Simulation summary

Compound; Symmetry; Case; Method; Result; experimental value
GaCrTeO6; #102; -; HSE; "calculated least direct gap 3.70 eV; calculated band gap with spin-orbit coupling 3.55 eV"; -
K2Pb3(CO3)3F2; #194; -; r2SCAN+rVV10; bulk modulus 56 GPa; -
cotunnite HfO2; #62; vanadium dopant on a Hf site; the study of a defect in HSE06 (with r2SCAN's lattice and size correction); "defect's donor level by HSE06, below the conduction-band bottom 3.95 eV; defect's acceptor level by HSE06, above the valence-band top 1.85 eV; defect's deepest level by HSE06, from the nearer band edge 1.85 eV"; -
orthorhombic perovskite BiInO3; #33; -; HSE; calculated band gap 4.2 eV; -
Ti3SiC2 MAX phase; -; double counting: fixed, kelvin: 600, wavelength: 633; r2SCAN+DMFT at 600 K with a fixed double counting; "paramagnet's gap in DMFT's optics 0.0 eV; reflectance at 633 nm by DMFT 51 %; absorption coefficient at 633 nm by DMFT 57.4 per μm; weight of the conductivity under 0.5 eV by DMFT, as a share of the bands' 95 %; solar absorptance of a metal's flat surface by DMFT 46 %; daylight transmittance of a metal's 10 nm film by DMFT 23 %"; Ti3SiC2 (P63/mmc): band gap 0 eV (a metal, no gap)
Ac3InS6; #36; -; r2SCAN+rVV10; energy of formation -2.1 eV per atom; -
SbAsSe3(103) surface; #62; -; r²SCAN; surface energy 0.1 J/m²; -
Zn8Ge8Sb15N; #5; -; HSEsol; energy of formation 0.0 eV per atom; -
PrHf4N6; #63; -; r²SCAN; bulk modulus 223 GPa; -
KMg4(PO4)3; P-1; -; r²SCAN; "shear modulus 53 GPa; Young's modulus 134 GPa"; -
EuZn2Sb2; P-3m1; (0001) surface; r²SCAN; adsorption energy of whole NH3 in r2SCAN -0.76 eV; -
rhombohedral LaGaO3; R-3c; -; HSE; energy of formation -2.8 eV per atom; -
LaCu2Cd9; #141; -; r²SCAN; mean energy of a set of vacancies 1.00 eV; -
In3SbTe3(310) surface; #8; -; r2SCAN+rVV10; surface energy 0.5 J/m²; -
W2AlSi3; #151; -; r2SCAN+rVV10; volume 14 Å³ per atom; -
Nb3Pt(331) surface; #225; -; r²SCAN; surface energy 2.4 J/m²; -